DFT results

Crystal, System, Method, Result
rhombohedral perovskite LaCrO3, "Ga substitutional on Cr (Ga_Cr), 1-in-8 replacement", DFT (PBEsol), substitution energy 0.54 eV
Laves phase Mg2Cu3Si (10-10) surface, 4.3-Å-thick slab, DFT (PBEsol), specific surface energy 1.37 J m-2